First-principles data

r²SCAN run on V9Cr3Ni4 (space group P-42m) finished: formation energy = -0.11 eV atom⁻¹